DFT results

K5Na3Pt4As8 (space group Amm2) by r2SCAN+rVV10 => volume 21.7 Å³/atom
NaFe₂O₄ (space group P2/m, monoclinic) by r²SCAN => net magnetic moment 0.00 μB/atom
Mn₂Ga₂S₅ (space group P-3m1, trigonal) by r2SCAN+rVV10 => density 3.83 g/cm³, energy above competing phases 14 meV/atom, cohesive energy 4.10 eV/atom; vs experiment: density = 3.73 g/cm³ (trigonal)
Zr₂Pd₃CuIn₂ (space group R3m, rhombohedral) by r²SCAN => shear modulus 33 GPa, Young's modulus 93 GPa
LuMnGa (space group P-62m, hexagonal) by r²SCAN => formation energy -0.50 eV/atom
Li3Ga3(BO3)4 (space group I-43d) by r²SCAN => electronic permittivity by r2SCAN 2.37
CuNi(TeO₃)₂ (space group P2₁/c, monoclinic) by HSE06 => calculated least direct gap 2.99 eV
Rb₂HfS₃ (space group C2/m, monoclinic) by r2SCAN+rVV10 => net magnetic moment 0.00 μB/atom